DFT results

Cd3BeTe4 (I-42m) by hybrid DFT (HSE06) => calculated band gap 1.99 eV
GeSe (P2_13) by AFQMC on the volume (against r²SCAN) => correction by AFQMC to the volume 1.2 %
Y2FeMoO6 (R3) by r²SCAN+U => net moment 0.20 μB/atom
Li12Hf5Ni2Cu25 (Amm2) by DFT (r2SCAN) => density 6.87 g/cm³, energy above competing phases 46 meV/atom, cohesive energy 3.65 eV/atom, states at Fermi level 0.39 per eV per atom
Cs10CrO5(N3)5F (P1), (001) surface plane, no spin by r²SCAN+rVV10 (remark: perhaps lowered by a distortion) => surface energy 0.24 J/m2
m-HfO2 by DFT (r2SCAN) => net moment 0.00 μB/atom
Zn2Co3IrS8 (P4332) by hybrid DFT (HSE06) => calculated least direct gap 1.92 eV, calculated band gap with spin-orbit coupling 1.80 eV
NiPtCu (I4mm) by DFT (r2SCAN) (remark: the magnetic order is undecided) => largest atomic moment 0.78 μB, magnetisation 0.29 T, size of the spin polarisation at Fermi level 60 %, lead of parallel spins over the best other order 0.0 meV per magnetic atom
Na2SrSnSe4 (I-42m), (110) surface by r²SCAN+rVV10 => ionization energy 4.70 eV
monoclinic CuO (C2/c), double counting: following, bands: r2scan, kelvin: 600 by r²SCAN+DMFT at 600 K => magnetic ions' share of the states at the poorer edge of the gap by DMFT, taken as 0 if there is no gap or a wide band sets it 57 %
Bi2WTe5 (P3) by r²SCAN+rVV10 (remark: the magnetic order is undecided) => net moment 0.00 μB/atom
WReC2 (P6_3/mmc) by DFT (r2SCAN) => bulk modulus 416 GPa
Y2PtGeRu2O12 (P312), start: r²SCAN by DFT (r²SCAN) => band gap of the r2SCAN run from which G0W0 starts 0.89 eV
Cu4(SO4)Te (P-1) by r²SCAN+rVV10 => density 6.16 g/cm³, energy above competing phases 55 meV/atom, cohesive energy 4.07 eV/atom, states at Fermi level 0.07 per eV per atom
Ta3N3SeS2 (C2/m) by B3LYP => volume 24.2 Å³/atom
CuPd2F6 (P2_1/c) by DFT (r2SCAN) => volume 13.1 Å³/atom
Nb6Mn6ZnGaSi4 (Pmm2) by DFT (r2SCAN) => bulk modulus 156 GPa
Cs9Os4O21 (P1) by DFT (r2SCAN) => density 4.84 g/cm³, energy above competing phases 59 meV/atom, cohesive energy 4.30 eV/atom
Tm5OsTe4 (I4/m) by r²SCAN+rVV10 => energy of formation -1.22 eV/atom
CaLaCo2N2 (P-4m2), double counting: fixed, bands: pbesol, kelvin: 600 by PBEsol+DMFT at 600 K with a fixed double counting => magnetic ions' share of the states at the poorer edge of the gap by DMFT, taken as 0 if there is no gap or a wide band sets it 0.00 %
Hf2Ti5 (R-3m) by DFT (r2SCAN) => largest atomic moment 1.10 μB, magnetisation 0.00 T, size of the spin polarisation at Fermi level 0.00 %, lead of parallel spins over the best other order -11.8 meV per magnetic atom
LiTaIrAl (F-43m) by DFT (r2SCAN) => calculated least direct gap 1.59 eV
Ti2Ga3 (P4/m), no spin by DFT (r2SCAN) => density 6.54 g/cm³, cohesive energy 4.08 eV/atom, states at Fermi level 0.515 per eV per atom
Zn3WO5 (P1) by DFT (r2SCAN) => energy of formation -1.73 eV/atom
Ca2SnPF3 (P-3m1) by DFT (r2SCAN) => calculated band gap 1.18 eV
FeTiSnO6 (Cm) by r²SCAN+U+rVV10 => calculated least direct gap 2.39 eV
VWN3 (Pca2_1) by DFT (r2SCAN) => density 9.05 g/cm³, energy above competing phases 106 meV/atom, cohesive energy 6.12 eV/atom
MnHfO3 (R3c), (11-20) surface plane by r²SCAN+U => ionization energy 5.72 eV
Ni12Be5AlSi6 (P3) by DFT (r2SCAN) => calculated band gap 0.00 eV
In2Ge2Te5 (P2_1/m) by r²SCAN+rVV10 => calculated least direct gap 0.57 eV
gamma-CuI (F-43m) by DFT (r2SCAN) => density 5.80 g/cm³, energy above competing phases 21 meV/atom, cohesive energy 2.77 eV/atom; vs lab value: density = 5.68 g/cm³ (marshite, γ, sphalerite type), cohesive energy = 2.65 eV per atom
Li5Mg3GeN5 (P1) by hybrid DFT (HSE06) => calculated least direct gap 3.52 eV